We ran r2SCAN on La5Ag4Sn [P4/mmm] (+3.38% shear strain between [110] and [001]) and found that its electronic density of states near the Fermi level (within about 0.2 eV) is 0.893 states/eV per atom, its elastic strain energy is 2.033 meV atom⁻¹ and its τ is 0.676 GPa.
When Re4Fe2PtCo3 [P4mm] is calculated with PBEsol (remark: doubtful), the total magnetic moment per atom is 0.20 μ_B/atom.
When SbAlO<sub>3</sub> [Cm, no. 8] (on the lattice of SbGaO3) is calculated with DSH, the onset of the high-absorption region (α ≥ 10/μm) is 5.333 eV, the reflectance at 589 nm is 10.85 %, the real refractive index (589 nm) is 1.982, the optical extinction coefficient at a wavelength of 589 nm is 0.000, the real refractive index (193 nm) is 2.414 and the optical extinction coefficient at a wavelength of 193 nm is 0.775.
When In<sub>4</sub>AlAs<sub>4</sub>Sb [Imm2, no. 44] is calculated with r2SCAN, the E<sub>f</sub> is -0.38 eV atom⁻¹.
When NbB<sub>2</sub> [P6/mmm, no. 191] (on the lattice of CrB2) is calculated with PBEsol (remark: without LO-TO splitting), the highest Γ-point phonon frequency is 1014 1/cm.
When Ag<sub>7</sub>Ga<sub>3</sub> [C2/m, no. 12] is calculated with SevenNet-0 (machine-learned potential), the V/N is 17.7 Å³ per atom.
When CaLaY<sub>2</sub>Te<sub>4</sub> [P2/m, no. 10] (+0.8% uniaxial strain along [001]) is calculated with r2SCAN, the V/N is 31.2 Å³ per atom.
We ran r2SCAN on HfNb<sub>3</sub>Co<sub>8</sub>Ru<sub>4</sub> [Pm-3m, no. 221] and found that its electronic density of states near the Fermi level (within about 0.4 eV) is 0.966 states/eV per atom, its spin polarization ratio near the Fermi energy is -3.59 % and its maximum local spin moment is 1.876 Bohr magnetons.
We ran MS1 on MnAl [Pm-3m] (+1.6% biaxial strain in the (001) plane) and found that its calculated band-gap energy is 0.00 eV.
When Te2SeSO8 [Cm] (-2.4% uniaxial strain along [100], other dimensions held) is calculated with r2SCAN, the hole effective mass m<sub>h</sub>* harmonically averaged over directions is 3.351 m0, the elastic strain energy is 3.082 meV atom⁻¹ and the uniaxial stress (tension positive) is -2.346 GPa.
When VNi<sub>3</sub>Si<sub>2</sub> [P-6m2, no. 187] is calculated with TM (remark: doubtful: it includes the strain energy of another functional's geometry), the E<sub>f</sub> is -0.37 eV atom⁻¹.
We ran r²SCAN+D3(BJ) on C₄H₁₀Br₂AuN₁₀ [P-1] (remark: doubtful: two programs disagree under rVV10) and found that its calculated band-gap energy is 0.00 eV.